Calculated properties

Compound & Space group & Case & Theory & Remark & Result \\
\hline
Zn6Al10B & R3m, rhombohedral & (0001) surface & RPBE & on the ZnAl3 side of (0001), next to Al and Zn & barrier to splitting gaseous N2 in RPBE 1.88 eV; energy of N2's fragments side by side in RPBE -2.21 eV \\
Rb4Ta5W10N20 & Amm2, orthorhombic & (100) surface & DFT (r2SCAN) & - & surface energy 0.3 J/m2 \\
Ni2CuZn2Ga & P4/mmm & - & DFT (r2SCAN) & - & shear modulus 50 GPa; Young's modulus 136 GPa \\
LiTl2In3F12 & P21/c, monoclinic & (10-2) surface & r2SCAN+rVV10 & - & surface energy 0.4 J/m2 \\
Ba3Sc2Cu6Ga2O5 & Pmm2 & - & DFT (r2SCAN) & - & net magnetic moment 0.0 μB/atom \\
Pb3Al4O9 & Cmm2, orthorhombic & - & hybrid DFT (HSE06) & - & theoretical band gap 3.6 eV \\
Gd2IrO6 & P212121 & - & DFT (r2SCAN) & - & volume 13 Å³/atom \\
SrCrO3 (strontium chromite) & P4/mmm, tetragonal & (103) surface & DFT (r2SCAN) & - & surface energy 0.9 J/m2 \\
Mo6NiZn3N2 & R32, rhombohedral & - & DFT (r2SCAN) & - & volume 13 Å³/atom \\
Cu2BeSiTe4 & Pc, monoclinic & - & hybrid DFT (HSE06) & - & formation energy -0.3 eV/atom \\
La3AgSnS7 & P63 & - & r2SCAN+rVV10 & - & formation energy -1.8 eV/atom \\
ThTeSe & Pnma, orthorhombic & - & r2SCAN+rVV10 & - & net magnetic moment 0.0 μB/atom \\